DFT results

## polar orthorhombic ZrO₂ (space group 29) with cation-site Cr at 6.25% and compensating O vacancies on 1.56% of the O sublattice, stress-free, one quasi-random Zr30Cr2O63 cell
DFT-LDA results
remark: not checked against measurements
ε_∞ (mean): 5.62

## Σ13 (111) twist grain boundary in fcc Cu
r2SCAN meta-GGA results
smallest distance between two Cu atoms: 2.34 Å

## OSFO₂⁺ formation from gaseous FSO₃H⁺ by neutral loss of H, parent molecule: fluorosulfonic acid
ωB97M-V//ωB97X-D3(BJ) results
remark: not checked against measurements
fragmentation energy at 0 K: 5.28 eV

## amorphous Si₃N₄ surface with 4.3 NH₂ and 4.3 NH groups per nm², F atom (bonded to W; one of 5 alike) of intact adsorbed WF6, coverage 0.86 per nm²
PBEsol ΔSCF on r²SCAN+rVV10 geometries results
remark: not checked against measurements; one small patch, and a learned potential made the glass; the surface is metastable, as it has a lower form; partly dissociated, with a bond stretched by over 18%; less sure, as electrons probably drifted into a level that the hole pulls down
E_B(F 1s) − E_B(F 1s, F bonded to W in WF₆ gas): -4.24 eV

## amorphous In-Ga-Zn oxide (In:Ga:Zn = 2:3:1), O atom (bonded to 1 In, 1 Ga and 2 Zn at 1.88 to 2.20 Å), defect-free, quenched sample 2
r²SCAN with semicore states results
remark: such values missed their lab check; a learned potential made the glass
C_Q (e²qQ/h) of ¹⁷O: -3.65 MHz

## low-density a-InGaZnO₄ (ρ = 4.75 g/cm³), Ga atom (neighbours O at 1.84, 1.87 and 1.92 Å; H at 1.60 Å; nearest metal Ga at 3.07 Å; 1.6 Å from the defect) at interstitial H (charge -1; as H on metal; nearest metals Ga at 1.6 Å, Zn at 2.1 Å, Ga at 3.2 Å, Zn at 3.4 Å and In at 3.7 Å)
LAK ΔSCF on r²SCAN geometries results
remark: not checked against measurements; a learned potential made the glass; usually not the lowest form at this charge; without the cell's charged background, about 0.2 eV higher per unit of positive charge
Ga 2p core-level shift (CLS) from the mean Ga binding energy in the pristine film: -0.25 eV

## (101)-oriented α-cristobalite SiO₂ with a single-silanol surface concentration of 4.9 × 10¹⁴ cm⁻², N atom (in C8H19HfN2; bonded to 2 C and Hf; accepting an H bond from O) of the adsorbed product of the step O-Hf(NEt2)3* → O-Hf(NEt2)(NEtCHMe)* + HNEt2 (earlier: Hf(NEt2)4 binds at O-H and loses NEt2 as HNEt2), coverage 0.61 per nm²
HSE06 ΔSCF on r²SCAN+rVV10 geometries results
remark: its lab check passed, but had no case like this; the product may have lower forms
N 1s XPS peak position on a binding-energy scale zeroed at the adsorbate-free surface's vacuum level and calibrated with one measured line: 403.02 eV

## F at the Σ5 (210)[001] symmetric tilt grain boundary in fcc Rh, interstitial, 6.19 solute atoms per nm²
r2SCAN meta-GGA results
remark: the solute changed the boundary's structure
nearest-neighbor F-Rh distance (shortest): 2.13 Å
net atomic charge of the F solute from Bader analysis: -0.70 e
normal expansion relative to the clean grain boundary: 0.42 Å

## diamond cubic Si (Fd-3m), Ni on Si's site, charge -2, spin 1, about C3v symmetry, nucleus: Si with 4 Si at 2.36 to 2.37 Å, 3.8 Å from the atom with the most spin, mean of 6 alike
r²SCAN on HSE06 geometries results
remark: the isotropic part lacks core polarization
²⁹Si Fermi contact term: -16.2 MHz
silicon-29 dipolar hyperfine coupling constant (A∥ − A_iso)/2: -1.70 MHz

## isolated neutral Cl–Ba diatomic system, lowest electronic state found, spin-unrestricted
scalar-relativistic r²SCAN results
⟨S²⟩ at 0.6 Å: 0.76
⟨S²⟩ at 0.7 Å: 0.75
⟨S²⟩ at 0.8 Å: 0.76
⟨S²⟩ at 0.9 Å: 0.75
⟨S²⟩ at 1 Å: 0.75
⟨S²⟩ at 1.1 Å: 3.76

## Σ5 (001) twist grain boundary in bcc Ta
r2SCAN meta-GGA results
remark: this method missed its lab check
grain boundary formation energy: 1.249 J/m2
excess volume per unit area: 0.31 Å

## Ru (0001), bare, butyl(dimethylamino)dimethylsilane adsorbed, 1.01 nm² cell
rev-vdW-DF2//r²SCAN+rVV10 results
remark: this method missed its lab check on desorption; crowded by its periodic images
molecular adsorption energy, E(surface + molecule) − E(surface) − E(molecule): -1.41 eV

## Br⁻ formation from gaseous LuBr₂ by electron-induced ion-pair dissociation, leaving LuBr⁺
PBE0-D3(BJ)//ωB97X-D3(BJ) results
remark: not checked against measurements
thermodynamic threshold (T = 0 K): 7.59 eV

## CaCu5-type LaCu5 (P6/mmm), (10-10) top surface, current along [0001], single crystal with fully diffuse surfaces
r²SCAN + a Boltzmann size-effect model results
remark: not checked against measurements; its bulk resistivity comes from a calculation that missed its lab check; the phonons aren't converged
295 K resistivity of a 5 nm-thick film: 18.5 micro-ohm cm
295 K resistivity of a 10 nm-thick film: 16.6 micro-ohm cm
295 K resistivity of a 20 nm-thick film: 15.6 micro-ohm cm

## interstitial F at the metastable form of the coincidence interface of C54 TiSi2(001) with N-terminated wurtzite AlN(000-1), one solute atom per 0.79 nm², matched at 4:9 surface cells, rotated by 0.1°, AlN strained by 2.5% and 1.9%, with a the shortest axis and c the longest
r2SCAN meta-GGA results
remark: this method missed its lab check; an idealized interface, with no sites tried inside the AlN; the clean interface may be only metastable; a lower, rearranged form on a fracture surface isn't counted; the conductor would break within itself first
Rice-Wang embrittlement energy per solute atom, signed negative for embrittlers and positive for cohesion enhancers, solute ending up on the TiSi₂ fracture surface: -0.95 eV
change in work of separation per unit area, solute on the TiSi₂ fracture surface: -0.19 J/m2

## the aqueous cleavage of the Si-O bond of Si(OH)-O at a corner of the prism Si6O9, on the edge between its two triangles, whose other corners bear H (a cluster model of SiO2) by water, 3 further explicit waters, in pure water, associative path
B3LYP-D4/C-PCM results
remark: this method missed its lab check
increase in Gibbs energy at 25 °C across the pair of points setting the barrier in ωB97M-V: 92.2 kJ mol⁻¹

## electron-induced ion-pair dissociation of gaseous Pt(CO)₃(PH₃) into CO⁺ and Pt(CO)₂(PH₃)⁻
B2GP-PLYP-D3(BJ)//ωB97X-D3(BJ) results
remark: not checked against measurements
thermodynamic threshold (T = 0 K): 14.09 eV

## otherwise H-covered 4H-SiC(0001) with bilayer steps, reaction H2(g) + Cl* → H* + HCl(g) (exchange with a surface group; the two bonds swap partners) at a surface C atom at a step's edge, a neighbouring C bears H, 2.62 nm² cell
transition-state theory on HSE06-D3(BJ)//r²SCAN+rVV10 with a ωB97M-V cluster correction results
remark: not checked against measurements; other bonds change too
log10 of the number of barrier crossings per second per free site from the gas at 1 Torr, 1100 °C: -6.0
log10 of the number of barrier crossings per second per free site from the gas at 1 Torr, 1350 °C: -4.2
log10 of the number of barrier crossings per second per free site from the gas at 1 Torr, 1600 °C: -2.9

## gas-phase dissociative electron attachment e⁻ + HNsBu2 → CH3CHNHCH(CH3)CH2CH3 + C2H5⁻, parent molecule: di-sec-butylamine
PBE0-D3(BJ)//ωB97X-D3(BJ) results
remark: not checked against measurements
thermodynamic threshold (T = 0 K): 3.53 eV

## NHCl → NH + Cl (gas phase)
ωB97M-V//ωB97X-D3(BJ) results
remark: not checked against measurements
bond dissociation energy at 0 K: 2.69 eV

## CuH⁺ formation from gas-phase CuHF (e⁻ + CuHF → CuH⁺ + F + 2e⁻)
PBE0-D3(BJ)//ωB97X-D3(BJ) results
remark: not checked against measurements
thermodynamic threshold (T = 0 K): 12.69 eV

## gaseous Ta(N(CH3)2)4(SiH3)
ωB97X-D3(BJ) results
total dipole moment: 3.76 D

## the aqueous equilibrium [Zn(H2O)6]²⁺ + H2P2O7²⁻ ⇌ [Zn(H2P2O7)(H2O)4] + 2 H2O, ligand, in any protonation state: pyrophosphate
PBE0-D3(BJ)/SMD//B3LYP-D4 with 12 explicit outer waters results
remark: the same calculation in ωB97M-V/SMD missed its lab check; the method's mean absolute error on like measurements is 2.2 log units
log10 of the association constant at 25 °C: 6.0

## thermal ALD of TaSi₂ on Si-terminated TaSi₂(101̄2) using Ta((CH₃)₃CN)(N(CH₃)₂)3 followed by SiH₂I₂, doses: 10 Pa for 2 s then 100 Pa for 10 s, with 5 s purges
a mean-field microkinetic model on RPBE//rev-vdW-DF2 (worse than guessing on published processes) results
remark: this model missed its lab check; growth from the precursor alone may be false; the model has no sink for the precursor's carbon, so any that stays limits growth; some by-products' volatility is assumed; saturation is unsure, as dense layers rebuild the surface; no growth of TaSi2; that may be false, as this functional puts deposition too far uphill
net growth per cycle (GPC) of Si at 100 °C: 0.00 atoms/nm²
net growth per cycle (GPC) of Ta at 100 °C: 0.00 atoms/nm²
net growth per cycle (GPC) of Si at 200 °C: 0.00 atoms/nm²
net growth per cycle (GPC) of Ta at 200 °C: 0.00 atoms/nm²
net growth per cycle (GPC) of Si at 300 °C: 0.00 atoms/nm²
net growth per cycle (GPC) of Ta at 300 °C: 0.00 atoms/nm²